* hexagonal ZrW2 intermetallic (P63/mmc), lattice fixed to that of TiW2: hybrid DFT (HSE06) elastic stiffness coefficient c33 455.3 GPa, elastic stiffness coefficient c44 92.41 GPa, Poisson's ratio (Hill) 0.336, speed of sound (longitudinal, polycrystalline) 5.522 km/s, aggregate shear-wave velocity V_S 2.746 km/s, Debye temperature Θ_D from the average sound velocity 356.5 K
* GaBAs2 (P-4m2): PBEsol+D3(BJ) elastic stiffness coefficient c33 190.3 GPa, elastic stiffness coefficient c44 79.85 GPa, Poisson's ratio (Hill) 0.232, calculated Vickers hardness (empirical relation) 10.08 GPa, speed of sound (longitudinal, polycrystalline) 5.925 km/s, aggregate shear-wave velocity V_S 3.499 km/s
* trigonal BS (P-3m1): rev-vdW-DF2 elastic stiffness coefficient c33 35.75 GPa, elastic stiffness coefficient c44 6.45 GPa, Poisson's ratio (Hill) 0.217
* tetragonal BaPbIrGe2 (barium lead iridium germanide) (I4mm): DFT-PBEsol elastic stiffness coefficient c33 137.6 GPa, elastic stiffness coefficient c44 32.37 GPa, Poisson's ratio (Hill) 0.296, speed of sound (longitudinal, polycrystalline) 3.742 km/s, aggregate shear-wave velocity V_S 2.014 km/s, Debye temperature Θ_D from the average sound velocity 234.7 K
* ZrTaC2 (P-3m1): DFT-PBEsol elastic stiffness coefficient c33 526.1 GPa, elastic stiffness coefficient c44 233.0 GPa, Poisson's ratio (Hill) 0.210, speed of sound (longitudinal, polycrystalline) 7.336 km/s, aggregate shear-wave velocity V_S 4.447 km/s, Debye temperature Θ_D from the average sound velocity 643.1 K
* trigonal Ti2N2Se (P-3m1), lattice fixed to that of Ti2N2S: hybrid DFT (HSE06) elastic stiffness coefficient c33 365.3 GPa, elastic stiffness coefficient c44 136.5 GPa, Poisson's ratio (Hill) 0.296, speed of sound (longitudinal, polycrystalline) 7.999 km/s, aggregate shear-wave velocity V_S 4.305 km/s, Debye temperature Θ_D from the average sound velocity 626.3 K
* tetragonal Mg2La2Sb2N (I4/mmm): DFT-PBEsol elastic stiffness coefficient c33 142.9 GPa, elastic stiffness coefficient c44 24.91 GPa, Poisson's ratio (Hill) 0.248, speed of sound (longitudinal, polycrystalline) 4.486 km/s, aggregate shear-wave velocity V_S 2.597 km/s, Debye temperature Θ_D from the average sound velocity 300.0 K
* tetragonal Zn2TiSe4 (zinc titanium selenide) (I-42m): DFT-PBEsol elastic stiffness coefficient c33 48.93 GPa, elastic stiffness coefficient c44 19.23 GPa, Poisson's ratio (Hill) 0.290, speed of sound (longitudinal, polycrystalline) 3.381 km/s, aggregate shear-wave velocity V_S 1.837 km/s, Debye temperature Θ_D from the average sound velocity 211.2 K
* tetragonal KSrBi intermetallic (P4/nmm): DFT-PBEsol elastic stiffness coefficient c33 26.24 GPa, elastic stiffness coefficient c44 3.39 GPa, median of the energy distribution of optical transitions 2.852 eV, Poisson's ratio (Hill) 0.322, speed of sound (longitudinal, polycrystalline) 2.341 km/s, aggregate shear-wave velocity V_S 1.200 km/s
* tetragonal ScNi2B2C (I4/mmm): DFT-PBEsol elastic stiffness coefficient c33 386.2 GPa, elastic stiffness coefficient c44 52.57 GPa, highest phonon frequency at q = 0 for the cell used in the calculation 1369 cm⁻¹, Poisson's ratio (Hill) 0.345, speed of sound (longitudinal, polycrystalline) 7.543 km/s, aggregate shear-wave velocity V_S 3.673 km/s
* hexagonal Mo3GaC2 (molybdenum gallium carbide) (P63/mmc): DFT (r2SCAN) elastic stiffness coefficient c33 353.8 GPa, elastic stiffness coefficient c44 121.3 GPa, Poisson's ratio (Hill) 0.296, speed of sound (longitudinal, polycrystalline) 6.665 km/s, aggregate shear-wave velocity V_S 3.590 km/s, Debye temperature Θ_D from the average sound velocity 516.0 K
* AuRhS2 (P63/mmc): DFT (r2SCAN) elastic stiffness coefficient c33 330.3 GPa, elastic stiffness coefficient c44 18.95 GPa, Poisson's ratio (Hill) 0.360, speed of sound (longitudinal, polycrystalline) 4.543 km/s, aggregate shear-wave velocity V_S 2.126 km/s, Debye temperature Θ_D from the average sound velocity 267.2 K